orthorhombic PtNi4La (space group Cmmm) by DFT (r2SCAN) → L* 81, CIE a* 1, CIE 1976 b* coordinate 2, chroma C* 2
Ni2B (space group P-1) by DFT (r2SCAN) → L* 78, CIE a* 2, CIE 1976 b* coordinate 4, chroma C* 4
tetragonal MgY4Te5 (space group I4/m) by r²SCAN+rVV10 → L* 48, CIE a* 26, CIE 1976 b* coordinate 1, chroma C* 27
ZrRh4Al5 (space group P4/mmm) by DFT (r2SCAN) → L* 76, CIE a* 2, CIE 1976 b* coordinate 5, chroma C* 6